Within HSE06 ΔSCF on r²SCAN+rVV10 geometries, a surface Ga atom (bonded to 3 O, and to O of the adsorbate; 1.3 Å below the adsorbate-free surface's top heavy atom) beside reacted hexafluoroacetylacetone (enol) (split into C5HF6O2 (on Ga) and H (on O)) on amorphous InGaZnO$_4$ surface at a coverage of 6.9 OH per nm² (coverage 0.86 per nm²) (remark: its lab check passed, but had no case like this; one small patch, and a learned potential made the glass; the surface is metastable, as it has a lower form; other products may be lower) is found to have a XPS chemical shift of Ga 2p3/2 from the substrate component of 0.95 eV.